Calculated properties

When a surface Zr atom (bonded to 6 O, and to C of the adsorbate; 1.6 Å below the adsorbate-free surface's top heavy atom) beside intact adsorbed hexafluorobutadiene on hydroxylated monoclinic ZrO2(-111), with 4.5 bridging OH per nm² (coverage 0.75 per nm²) is calculated with PBEsol ΔSCF on r²SCAN+rVV10 geometries (remark: its lab check passed, but had no case like this; less sure for a transition metal in a compound), the zirconium 3d5/2 core-electron binding energy shift (ΔCEBE) from the same level in the substrate is -0.43 eV.